Computed values

Compound; Case; Functional; Remark; Result
low-cristobalite SiO2(101) carrying 4.9 single (Q³) SiOH groups per 100 Å²; "reaction O-H* + O-Mg(C5H5)* → (O)2Mg* + CpH (later ligand exchange; following O-H* + MgCp2 → O-Mg(C5H5)* + CpH; the grafted Mg is bonded to one O and one OH of the surface), 1.63 nm² cell"; HSE06-D3(BJ)//r2SCAN+rVV10 with a ωB97M-V cluster correction; "not checked against measurements; may be largely strain"; "reaction energy to the separated products 0.73 eV; reaction energy to the adsorbed products, before desorption -0.20 eV; desorption energy of the gas-phase product 0.93 eV"
H elimination from adsorbed cyclo[CH2CH2CH2CH2CH2CH2CH2CH2] to cyclo[CH2CH2CH2CH2CH2CH2CH2CH]* and H* on the η2-CuAl(001) surface terminated by both Al and Cu (axes b < c < a); -; r2SCAN+rVV10//rev-vdW-DF2; not checked against measurements; reaction energy relative to isolated adsorbed species, without coadsorbate interactions 0.11 eV
the reaction cyclo[C(CHCH)CHCHCHCH]* → cyclo[C(CHC)CHCHCHCH]* + H* on Al/Ru-terminated RuAl(110); -; rev-vdW-DF2; not checked against measurements; reaction energy relative to isolated adsorbed species, without coadsorbate interactions -0.06 eV
CH2CO(ads) → CH2(ads) + CO(ads) on Ir(100); -; rev-vdW-DF2; not checked against measurements; reaction energy relative to isolated adsorbed species, without coadsorbate interactions -0.63 eV
Zr(CH3CH(CH2)CH3)Cl3_ads → ZrCl3_ads + CH3CH(CH2)CH3_ads on Al-terminated D023-ZrAl3(110); -; RPBE//rev-vdW-DF2; this method puts whole depositions too far uphill; reaction energy relative to isolated adsorbed species, without coadsorbate interactions 0.06 eV
the reaction Ta((CH3)3CN)(HN(CH3)2)(N(CH3)2)N* → Ta((CH3)3CN)(N(CH3)2)N* + HN(CH3)2* on N-terminated ε-TaN(10-11); -; RPBE//rev-vdW-DF2; this method puts whole depositions too far uphill; reaction energy relative to isolated adsorbed species, without coadsorbate interactions -0.60 eV
the reaction AlH(iPr-amd)* → Al(iPr-amd)* + H* on Al/Cu-terminated θ-CuAl2(101); iPr-amd: N,N'-diisopropylacetamidinate; RPBE//rev-vdW-DF2; this method puts whole depositions too far uphill; reaction energy relative to isolated adsorbed species, without coadsorbate interactions 0.01 eV
fluorine-passivated α-Al2O3(0001) with 15.3 fluorine atoms per nm²; ligand transfer F* + CH3COCl → Cl* + CH3COF, which hands Cl to a top Al atom (originally bonded to 3 O and 3 F), 1.37 nm² cell; rev-vdW-DF2//r2SCAN+rVV10; "not checked against measurements; a surface atom is also pulled from its site"; energy of reaction from the isolated reactants to the adsorbed products, without desorption 1.97 eV
bixbyite In2O3(111) with a bridging hydroxyl coverage of 3.4 OH/nm²; "reaction O-H* + O-InMe2* → (O)2InMe* + CH4 (later ligand exchange; following O-H* + InMe3 → O-InMe2* + CH4; the grafted In is bonded to one O and one OH of the surface), 1.78 nm² cell"; ωB97M-V//r2SCAN+rVV10; not checked against measurements; reaction energy to the separated products at the best site found 0.47 eV
the reaction SiH2Cl2* → SiH2Cl* + Cl* on Si-terminated TaSi2(10-12) precovered with 9.2 Cl per nm²; 1.53 nm² cell; rev-vdW-DF2; "not checked against measurements; the surface itself rearranges; the layer rearranges into a lower form than its reference; it may split as it lands; the layer rearranges into a higher form than its reference, and a lower one may exist; an adsorbed state may be short-lived; the layer has a lower arrangement that the search missed; may include a further rebuilding of the surface; the layer is metastable"; reaction energy relative to isolated adsorbed species, without coadsorbate interactions 1.10 eV
dissociation of adsorbed Hf(NH3)I into adsorbed Hf(NH2)I and H on the Hf/N-terminated HfN(100) surface; -; r2SCAN+rVV10//rev-vdW-DF2; this method puts whole depositions too far uphill; reaction energy relative to isolated adsorbed species, without coadsorbate interactions -1.93 eV
reaction MoH2Cp2* → MoH2(Cp)* + (Cp)* on Mo(111); -; RPBE//rev-vdW-DF2; "this method puts whole depositions too far uphill; an adsorbate's ring lies on the surface, and has nearly left its metal"; reaction energy relative to isolated adsorbed species, without coadsorbate interactions -1.14 eV
the reaction Si2H6* → 2 SiH3* on Si-terminated tetragonal MoSi2(112) precovered with 6.5 Br per nm²; 1.24 nm² cell; optB88-vdW//rev-vdW-DF2; "not checked against measurements; the surface itself rearranges; the layer rearranges into a higher form than its reference, and a lower one may exist; the layer has a lower arrangement that the search missed"; reaction energy relative to isolated adsorbed species, without coadsorbate interactions 0.15 eV
dissociation of adsorbed Al(CH3)3 into adsorbed Al(CH3)2 and CH3 on the Al-terminated NiAl(100) surface; -; RPBE//rev-vdW-DF2; this method puts whole depositions too far uphill; reaction energy relative to isolated adsorbed species, without coadsorbate interactions -0.96 eV
decomposition of CH3CH2I* to CH2CH2I* + H* over Rh(111) in the presence of coadsorbed cyclopentadienyl (Cp) at 1.9 nm⁻²; 1.57 nm² cell; RPBE//rev-vdW-DF2; "not checked against measurements; an adsorbed state may be short-lived"; reaction energy relative to isolated adsorbed species, without coadsorbate interactions 0.34 eV
Cl-terminated Si(100)-(2×1), one Cl per dimer atom; "etch step Cl(g) → Cl (on its neighbour Si), with none of the surface's bonds parted (the first reaction of Cl• near the Si-Si back bond of (*Si)2(*SiCl)SiCl; doped with As; As in place of a subsurface Si, two bonds from the site), 1.18 nm² cell"; RPBE//r2SCAN+rVV10; "not checked against measurements; the product is barely a minimum; without the halogen atom's spin-orbit coupling"; reaction energy relative to the separated reactants -1.97 eV
step in which adsorbed Ti(CH3)Cl3 and adsorbed AlCl2 react to give adsorbed Ti(CH3)Cl2 and adsorbed AlCl3 on Al-terminated Al3Ti(110); -; optB88-vdW//rev-vdW-DF2; this method puts whole depositions too far uphill; reaction energy relative to isolated adsorbed species, without coadsorbate interactions 0.17 eV
chlorine-passivated Si0.5Ge0.5(100)-2×1 surface with a single Cl bonded to every dimer atom; "etch step (*Si)2SiCl2 + H(g) → (*Si)SiHCl2 + *Si• (H• breaking the Si-Si back bond; once the site has reacted with 1 Cl2), at a site with one Si that starts bonded to Cl at 2.04, Cl at 2.06, Si at 2.33 and Si at 2.33 Å, whose 2.33 Å bond breaks, 1.22 nm² cell"; r2SCAN+rVV10; "not checked against measurements; includes the strain of a crowded layer; one random arrangement of the alloy"; product energy relative to the separated reactants -2.13 eV
Si3H8(ads) → SiH3SiH2(ads) + SiH3(ads) on HfSi(210) (Si termination, cell axes b < c < a); -; r2SCAN+rVV10//rev-vdW-DF2; "not checked against measurements; an adsorbate has partly split"; reaction energy relative to isolated adsorbed species, without coadsorbate interactions -0.70 eV
Ge(100)-(2×1):H with one H per dimer atom; etch step (*Ge)2(*GeH)Ge• + SF4(g) → (*Ge)2(*GeH)GeF + SF3(g) (the dangling bond taking F from SF4), 1.28 nm² cell; HSE06-D3(BJ)//r2SCAN+rVV10; "not checked against measurements; its electronic state is in doubt"; ΔE_rxn from isolated reactants to adsorbed products (before desorption) -0.94 eV
CH3CH2OH* → CH2CH2OH* + H* on Ru(0001) precovered with 2.9 PF3/nm²; 1.02 nm² cell; rev-vdW-DF2; not checked against measurements; reaction energy relative to isolated adsorbed species, without coadsorbate interactions -0.18 eV
dissociation of adsorbed CH3CH2CH2CH3 into adsorbed CH3CH2CH2CH2 and H on the Co/Si-terminated CoSi2(110) surface; -; r2SCAN+rVV10//rev-vdW-DF2; not checked against measurements; reaction energy relative to isolated adsorbed species, without coadsorbate interactions -0.11 eV
PSG with a 1:8 P:Si atomic ratio (modeled as Si32P4O74); reaction Si-O + H2S → Si-SH + H-O of one molecule with one Si-O bond, at one 1.62 Å bond picked for a low transition state, with the attacked Si bonded to 4 O, and the leaving O to 2 Si at an angle of 132° to the bond; rev-vdW-DF2 on r2SCAN+rVV10 geometries; "the same calculation in r2SCAN+rVV10 missed its lab check on reaction energies; the glass is a bond-switching model"; reaction energy relative to the gas-phase molecule and the pristine glass (negative = exothermic) 0.42 eV
hydroxylated monoclinic HfO2(-111), with 2.3 terminal OH and 2.3 bridging OH per nm²; "reaction O-Hf(C5H5)(NMe2)2* + O → O-HfO(C5H5)(NMe2)* + NMe2 (ligand's substitution by a radical; following O-H* + HfCp(NMe2)3 → O-Hf(C5H5)(NMe2)2* + HNMe2; the grafted Hf is bonded to two O of the surface), 1.31 nm² cell"; HSE06-D3(BJ)//r2SCAN+rVV10; "not checked against measurements; other bonds change too"; reaction energy ΔE, separated reactants → separated products -2.21 eV
amorphous ZnSnO3; reaction Zn-O + HF → Zn-F + H-O of one molecule with one Zn-O bond, at one 1.93 Å bond picked as typical, with the attacked Zn bonded to 4 O, and the leaving O to 3 Zn and 1 Sn at angles of 110°, 119° and 126° to the bond; r2SCAN+rVV10; "this method missed its lab check on reaction energies; a learned potential made the glass; other bonds change too; the search is unsure in glasses with a metal; the molecule falls apart with no barrier; the attacked bond doesn't fully break"; reaction energy relative to the gas-phase molecule and the pristine glass (negative = exothermic) -0.64 eV